Computed values

formula & symmetry & system & method & remark & result \\
\hline
MgHfZr$_6$ & P4/mmm, no. 123 & neutral antisite magnesium on the zirconium sublattice (next to 4 Hf and 8 Zr), supercell of 32 atoms & DFT (PBEsol) & - & mean density of states in a window of roughly ±0.4 eV centred on E$_F$ 1.173 states/eV per atom \\
Ru2Rh3CoAl6 & Fmmm & Fe substituting for Al (next to 4 Rh and 4 Ru), 1 in 12 & DFT (r2SCAN) & - & mean density of states in a window of roughly ±0.4 eV centred on E$_F$ 0.289 states/eV per atom; spin polarisation near the Fermi level 8.57 %; total magnetization of the cell 4.776 Bohr magnetons; largest local spin magnetic moment μ$_{spin}$ 3.301 Bohr magnetons \\
ScInMnMoO6 & R3 & - & OFR2 & - & mean density of states in a window of roughly ±0.4 eV centred on E$_F$ 0.290 states/eV per atom; spin polarisation near the Fermi level 98.60 %; largest local spin magnetic moment μ$_{spin}$ 4.303 Bohr magnetons \\
Mg5Pd2Cu & Pbam & - & SG4 & - & mean density of states in a window of roughly ±0.4 eV centred on E$_F$ 0.336 states/eV per atom \\
Nb2VWC3 & R3m & neutral C vacancy (site 3 of 3), 28-atom cell & N12 & - & mean density of states in a window of roughly ±0.4 eV centred on E$_F$ 0.621 states/eV per atom \\
Mg$_4$RhAu$_2$Ag & R-3m, no. 166 & calcium incorporated on the magnesium sublattice (next to 3 Ag, 4 Au, 6 Mg and 1 Rh), 1-in-16 replacement & r2SCAN+SOC & - & mean density of states in a window of roughly ±0.4 eV centred on E$_F$ 0.333 states/eV per atom \\
ZrTiTa$_2$N$_4$ & Pmm2, no. 25 & - & HSE12 & - & mean density of states in a window of roughly ±0.4 eV centred on E$_F$ 0.233 states/eV per atom \\
HfCoGe & Pnma & - & vdW-DF-C09 & - & mean density of states in a window of roughly ±0.4 eV centred on E$_F$ 0.696 states/eV per atom \\
WHg$_2$TlF$_6$ & Immm, no. 71 & chlorine incorporated on the fluorine sublattice (site 1 of 2), 1-in-18 replacement & DFT (r2SCAN) & - & mean density of states in a window of roughly ±0.4 eV centred on E$_F$ 0.770 states/eV per atom \\
IrCu$_3$ & P6$_3$/mmc, no. 194 & neutral vacant iridium site, supercell of 24 atoms & optB88-vdW & - & mean density of states in a window of roughly ±0.4 eV centred on E$_F$ 0.817 states/eV per atom \\
BaYP$_2$O$_8$ & P-3m1, no. 164 & sulfur incorporated on the phosphorus sublattice, 1-in-6 replacement & r2SCAN+SOC & - & mean density of states in a window of roughly ±0.4 eV centred on E$_F$ 0.664 states/eV per atom \\
Nb14WMn & P4/mmm & - & hybrid DFT (HSE06) & - & mean density of states in a window of roughly ±0.4 eV centred on E$_F$ 1.014 states/eV per atom \\
Si5C2Sn3 & Cm & neutral Sn-on-Si antisite (next to 3 Si and 1 Sn), 30-atom cell & HSE12 & - & mean density of states in a window of roughly ±0.4 eV centred on E$_F$ 0.122 states/eV per atom \\
Mo$_6$CoAg & Pm-3, no. 200 & platinum incorporated on the silver sublattice, 1-in-4 replacement & HSE12s & - & mean density of states in a window of roughly ±0.4 eV centred on E$_F$ 0.557 states/eV per atom; spin polarisation near the Fermi level 2.46 %; largest local spin magnetic moment μ$_{spin}$ 2.619 Bohr magnetons \\
SrLaRu$_2$Ge$_2$ & P4mm, no. 99 & barium incorporated on the lanthanum sublattice, 1-in-4 replacement & DFT (PBEsol) & - & mean density of states in a window of roughly ±0.4 eV centred on E$_F$ 0.609 states/eV per atom \\
Rh$_4$Cu$_5$ & I4/mmm, no. 139 & neutral vacant copper site (next to 4 Cu and 8 Rh), supercell of 27 atoms & DFT (PBEsol) & - & mean density of states in a window of roughly ±0.4 eV centred on E$_F$ 1.151 states/eV per atom \\
Fe$_{11}$Co$_2$Pt$_2$Ni & Pmm2, no. 25 & tungsten incorporated on the iron sublattice (site 5 of 7), 1-in-22 replacement & DFT (r2SCAN) & - & mean density of states in a window of roughly ±0.4 eV centred on E$_F$ 0.637 states/eV per atom; spin polarisation near the Fermi level -49.61 %; total magnetization of the cell 71.28 Bohr magnetons; largest local spin magnetic moment μ$_{spin}$ 3.152 Bohr magnetons \\
Ca2La3Sn3 & P63/mcm & neutral Sn vacancy, 32-atom cell & SCAN+rVV10 & doubtful: the average over energy may be far from the value at the Fermi level itself, and can even change the other way & mean density of states in a window of roughly ±0.4 eV centred on E$_F$ 0.585 states/eV per atom \\
SnSi$_4$C & Cm, no. 8 & neutral vacant carbon site (next to 4 Si), supercell of 36 atoms & TM & - & mean density of states in a window of roughly ±0.4 eV centred on E$_F$ 0.202 states/eV per atom \\
VMo$_4$GeSi$_2$ & C2/c, no. 15 & aluminum incorporated on the germanium sublattice, 1-in-4 replacement & DFT (PBEsol) & - & mean density of states in a window of roughly ±0.4 eV centred on E$_F$ 0.609 states/eV per atom \\
SrPt$_3$P & C2/m, no. 12 & aluminum incorporated on the platinum sublattice (12-fold site), 1-in-18 replacement & DFT (PBEsol) & - & mean density of states in a window of roughly ±0.4 eV centred on E$_F$ 0.407 states/eV per atom \\
Ti2Cr2AlC3 & P63/mmc & Hf substituting for Ti, 25% Hf & AM05 & - & mean density of states in a window of roughly ±0.4 eV centred on E$_F$ 0.572 states/eV per atom; spin polarisation near the Fermi level 21.04 %; total magnetization of the cell 3.827 Bohr magnetons; largest local spin magnetic moment μ$_{spin}$ 1.036 Bohr magnetons \\
HfCuZn & P31m & - & hybrid DFT (HSE06) & - & mean density of states in a window of roughly ±0.4 eV centred on E$_F$ 0.464 states/eV per atom \\
Pt3In8Ga & Pm-3m & Ni substituting for Pt, 1 in 6 & DFT (LDA) & - & mean density of states in a window of roughly ±0.4 eV centred on E$_F$ 0.351 states/eV per atom \\
Ti$_3$Pd$_5$ & P4/mmm, no. 123 & cadmium incorporated on the palladium sublattice (next to 2 Pd and 8 Ti), 1-in-20 replacement & optPBE-vdW & - & mean density of states in a window of roughly ±0.4 eV centred on E$_F$ 0.788 states/eV per atom \\
Hf$_5$Cu$_3$ & P4/mmm, no. 123 & neutral vacant copper site (13-fold site), supercell of 32 atoms & N12 & - & mean density of states in a window of roughly ±0.4 eV centred on E$_F$ 0.788 states/eV per atom \\
Mg$_5$MnPt$_6$ & Immm, no. 71 & neutral vacant platinum site (next to 7 Mg, 1 Mn and 4 Pt), supercell of 24 atoms & optB86b-vdW & - & mean density of states in a window of roughly ±0.4 eV centred on E$_F$ 0.300 states/eV per atom; spin polarisation near the Fermi level -11.64 %; total magnetization of the cell 8.659 Bohr magnetons; largest local spin magnetic moment μ$_{spin}$ 3.809 Bohr magnetons \\
La$_4$InCl$_5$ & P-1, no. 2 & neutral native chlorine interstitial, supercell of 30 atoms & SG4 & - & mean density of states in a window of roughly ±0.4 eV centred on E$_F$ 0.509 states/eV per atom \\
Y$_5$Ru$_2$Ga & Fmmm, no. 69 & cadmium incorporated on the gallium sublattice, 1-in-4 replacement & r2SCAN+SOC & - & mean density of states in a window of roughly ±0.4 eV centred on E$_F$ 0.704 states/eV per atom \\
CoPtAl$_2$ & P4/mmm, no. 123 & - & BLYP & - & mean density of states in a window of roughly ±0.4 eV centred on E$_F$ 0.478 states/eV per atom \\
RuPtNi$_2$Si$_8$ & P-1, no. 2 & - & MS1 & - & mean density of states in a window of roughly ±0.4 eV centred on E$_F$ 0.236 states/eV per atom \\
LaCo$_4$B & P6/mmm, no. 191 & yttrium incorporated on the lanthanum sublattice (18-fold site), 1-in-6 replacement & HSE03 & - & mean density of states in a window of roughly ±0.4 eV centred on E$_F$ 0.435 states/eV per atom; spin polarisation near the Fermi level -27.12 %; total magnetization of the cell 29.9 Bohr magnetons; largest local spin magnetic moment μ$_{spin}$ 1.946 Bohr magnetons \\